When Heusler MnFe2Al (Fm-3m) is calculated with AM05, the mean magnitude of the group velocity on the Fermi surface is 1.221 10⁵ m/s and the largest on-site spin moment is 2.319 Bohr magnetons. When AuPt (P-6m2) is calculated with DFT-PBE, the mean magnitude of the group velocity on the Fermi surface is 7.482 10⁵ m/s. We ran SCAN on AgPtTi2 (P4/mmm) (remark: doubtful) and found that its mean magnitude of the group velocity on the Fermi surface is 3.161 10⁵ m/s. When AgAuPt2 (P2/m) (+1.8% shear strain between [010] and [001]) is calculated with DFT-PBEsol (remark: doubtful), the mean magnitude of the group velocity on the Fermi surface is 6.230 10⁵ m/s.